First-principles data

Task: estimate the r2SCAN + SOC result for n-type conduction in Cs2TeOF4 [No. 63].
Answer: Seebeck coefficient at room temperature and a carrier concentration of 1e+18 cm⁻³ -694 uV/K, Seebeck coefficient at room temperature and a carrier concentration of 1e+19 cm⁻³ -495 uV/K, Seebeck coefficient at room temperature and a carrier concentration of 1e+20 cm⁻³ -299 uV/K and Seebeck coefficient at room temperature and a carrier concentration of 1e+21 cm⁻³ -113 uV/K